[r2SCAN] Cd2Hg3S2Te3 (Imm2), at 3 GPa: mean density of states in a window of roughly ±0.2 eV centred on EF = 0.331 states/eV per atom
[HSE06] tetragonal Pt2Si, uniaxial [110] strain of -1%: mean density of states in a window of roughly ±0.2 eV centred on EF = 0.200 states/eV per atom, ⟨vF⟩ = 12.91 10⁵ m/s, energy relative to the unstrained structure = 2.323 meV per atom, uniaxial stress σ (positive in tension) = -4.648 GPa
[WC] LiScRhPt (F-43m), on the lattice of MgScRhPt: mean density of states in a window of roughly ±0.2 eV centred on EF = 0.335 states/eV per atom, ⟨vF⟩ = 7.644 10⁵ m/s
[LDA] Ni2Si (Fm-3m): mean density of states in a window of roughly ±0.2 eV centred on EF = 0.691 states/eV per atom, ⟨vF⟩ = 4.465 10⁵ m/s
[WC] SrZn2InGe (I4mm), on the lattice of SrMg2InGe: mean density of states in a window of roughly ±0.2 eV centred on EF = 0.231 states/eV per atom
[PBEsol] MgCo2BiO6 (R3), at 8 GPa: mean density of states in a window of roughly ±0.2 eV centred on EF = 0.384 states/eV per atom
[AM05] Sr2WAgO6 (C2/m), uniaxial [001] strain of +2.4%: mean density of states in a window of roughly ±0.2 eV centred on EF = 0.325 states/eV per atom
[HSE06] YCu2Sn2 (P4/nmm), under biaxial strain of -2% in the (001) plane: mean density of states in a window of roughly ±0.2 eV centred on EF = 0.283 states/eV per atom, ⟨σ∥⟩ (tension positive) = -1.538 GPa
[HSE06] Zr2Te (Cmcm), under biaxial strain of +1.5% in the (010) plane: mean density of states in a window of roughly ±0.2 eV centred on EF = 0.414 states/eV per atom, energy relative to the unstrained structure = 5.822 meV per atom, ⟨σ∥⟩ (tension positive) = 2.754 GPa
[PBEsol] ScTe2 (Immm): mean density of states in a window of roughly ±0.2 eV centred on EF = 0.354 states/eV per atom
[PBEsol] ScMnPt2 (P4/mmm), -2.4% biaxial strain in the (001) plane: mean density of states in a window of roughly ±0.2 eV centred on EF = 0.464 states/eV per atom, ⟨vF⟩ = 4.222 10⁵ m/s, spin polarization P close to the Fermi level = -71.29 %, maximum local spin moment = 3.482 μB, orbital moment m_orb of the most strongly magnetic element = 0.043 μB, ⟨σ∥⟩ (tension positive) = -6.447 GPa
[PBEsol] Mg2Fe3Ga (R-3m): mean density of states in a window of roughly ±0.2 eV centred on EF = 0.909 states/eV per atom, spin polarization P close to the Fermi level = -42.57 %, maximum local spin moment = 2.054 μB, magnetocrystalline anisotropy K per atom (K > 0 for an easy axis) = -0.174 meV per atom, Ku = -1.986 MJ/m³, orbital moment m_orb of the most strongly magnetic element = 0.048 μB
[LDA] URhIn (P-62m): mean density of states in a window of roughly ±0.2 eV centred on EF = 2.176 states/eV per atom, spin polarization P close to the Fermi level = 60.83 %, maximum local spin moment = 1.587 μB
[MS2] TiIr7 (Fm-3m): mean density of states in a window of roughly ±0.2 eV centred on EF = 0.710 states/eV per atom
[HSE06] LaZnIn (P63mc): mean density of states in a window of roughly ±0.2 eV centred on EF = 0.104 states/eV per atom
[HSE06] Sr2Rh2GeSi (P4mm): mean density of states in a window of roughly ±0.2 eV centred on EF = 0.384 states/eV per atom
[LDA] Zr5Ru4Co (P4/mmm), at 6 GPa (remark: doubtful): mean density of states in a window of roughly ±0.2 eV centred on EF = 0.477 states/eV per atom
[HSE06] TiTa2Mo (F-43m): mean density of states in a window of roughly ±0.2 eV centred on EF = 1.172 states/eV per atom, ⟨vF⟩ = 5.656 10⁵ m/s
[r²SCAN+rVV10] Ru4Ni5 (I4/mmm), at the lattice parameters of Fe4Ni5: mean density of states in a window of roughly ±0.2 eV centred on EF = 1.331 states/eV per atom
[PBEsol] IrPt2PdSi4 (Pm): mean density of states in a window of roughly ±0.2 eV centred on EF = 0.231 states/eV per atom, isotropic shear modulus μ (Hill approximation) = 83.83 GPa, isotropic Young's modulus in the Voigt–Reuss–Hill (VRH) scheme = 221.1 GPa, Voigt-Reuss-Hill Poisson ratio ν_VRH = 0.319, isotropic aggregate VP = 5.258 km/s, S-wave velocity of the polycrystalline material = 2.712 km/s
[PBEsol+SOC] Co2In (C2/m): mean density of states in a window of roughly ±0.2 eV centred on EF = 1.086 states/eV per atom, maximum local spin moment = 1.578 μB, highest atom-resolved orbital moment mL in absolute value = 0.079 μB
[PBEsol] TiPd3 (Pmmn), -1.5% biaxial strain in the (001) plane (remark: doubtful: the average over energy may be far from the value at the Fermi level itself, and can even change the other way): mean density of states in a window of roughly ±0.2 eV centred on EF = 0.454 states/eV per atom
[r2SCAN] TiRu2Ga (Fm-3m), at the lattice parameters of TiCo2Ga: mean density of states in a window of roughly ±0.2 eV centred on EF = 0.751 states/eV per atom, ⟨vF⟩ = 3.836 10⁵ m/s, isotropic shear modulus μ (Hill approximation) = 147.5 GPa, isotropic Young's modulus in the Voigt–Reuss–Hill (VRH) scheme = 395.3 GPa, elastic modulus C11 = 567.1 GPa, elastic modulus C12 = 334.0 GPa
[optPBE-vdW] Re2VS4Te2 (P3m1): mean density of states in a window of roughly ±0.2 eV centred on EF = 0.665 states/eV per atom, spin polarization P close to the Fermi level = -10.28 %, maximum local spin moment = 0.748 μB